Crystal; System; Method; Remark; Position of the band's lowest-lying mode in the harmonic approximation [cm⁻¹]; Upper end of the band's harmonic frequency range [cm⁻¹]; Band position in the harmonic approximation with the electric vector perpendicular to the surface [cm⁻¹]; Harmonic wavenumber ν̃ probed by an in-plane electric field [cm⁻¹]
α-cristobalite SiO2(101) with 4.9 single silanols per nm²; "band of the antisymmetric deformation of CH3 bonded to C (mixed with the scissor of CH2 bonded to C and N; 4 modes per cell) at the reacting site after the step O-H* + SiMe3(NEt2) → O-SiMe2(NEt2)* + CH4, 1.6 nm² cell"; r²SCAN+rVV10; "such values missed their lab check in r2SCAN+rVV10; the product may have lower forms"; 1473; 1487; 1476; 1481